First-principles data

Crystal & Symmetry & Functional & Result \\
\hline
AuPt2Ti3 & P4/mmm & r2SCAN & elastic constant C11 322 GPa; elastic constant C12 86.9 GPa; elastic constant C13 144 GPa; elastic constant C33 295 GPa; elastic constant C44 103 GPa; elastic constant C66 44.3 GPa \\
C17H18O2 & P21 & r2SCAN+rVV10 & average QTAIM charge of C 0.10 e; average QTAIM charge of H 0.04 e; average QTAIM charge of O -1.20 e \\
CuPd3Ca2Si4 & P-4m2 & r2SCAN & Drude plasma frequency 5.47 eV; root-mean-square Fermi velocity 7.02 ×10⁵ m/s; figure of merit ρ0λ 12.0 ×10⁻¹⁶ Ω m²; min. plasma freq. 4.45 eV; largest principal plasma frequency 5.92 eV; best-axis ρλ 9.85 ×10⁻¹⁶ Ω m² \\
Sc3Rh2Zn & P4/mmm & r2SCAN & imaginary part of the interband dielectric function at 3 eV 8.4; imaginary part of the interband dielectric function at 5 eV 12 \\